Computed values

Task: estimate the LDA result for orthorhombic C1 N1 (space group Pnnm) (at a pressure of 8 GPa).
Answer: mean atomic volume 6.0 Å³/atom

Q: What does r2SCAN give for orthorhombic CsUTiTe5 (cesium uranium titanium telluride) (space group Pmma) ((001) in-plane biaxial strain of +2.4%)?
A: The mean atomic volume is 36.4 Å³/atom.

Task: estimate the r2SCANh result for tetragonal Au2ZnSnS4 (gold zinc tin sulfide) (space group I-42m).
Answer: calculated Eg (direct) 0.227 eV

Q: What does PET-MAD-S 1.6 (machine-learned potential) give for Na2CdSiSe4 (space group I-42m)?
A: The VRH shear modulus G is 5.73 GPa, the Hill-averaged Young's modulus is 16.27 GPa, the elastic tensor component C11 is 42.30 GPa, the elastic tensor component C12 is 34.36 GPa, the elastic tensor component C13 is 23.72 GPa and the elastic tensor component C33 is 52.01 GPa.